Simulation summary

Crystal, Functional, Remark, Result
isolated Sb(ads) at step B (triangular microfacet) of Au(111), r2SCAN+rVV10, this method missed its lab check on barriers, "hopping barrier on the upper terrace 0.134 eV; hopping barrier along the step's foot 0.445 eV; barrier for descending the step by a hop, from its upper edge 0.704 eV; Ehrlich-Schwoebel barrier by a hop (descent saddle less terrace saddle) 0.385 eV; barrier for descending the step by exchange, from its upper edge 0.224 eV; Ehrlich-Schwoebel barrier by exchange (descent saddle less terrace saddle) -0.094 eV"
isolated Co(ads) at step B (triangular microfacet) of Os(0001), RPBE, the same calculation in r2SCAN+rVV10 missed its lab check on barriers, hopping barrier on the upper terrace 0.306 eV; hopping barrier along the step's foot 0.483 eV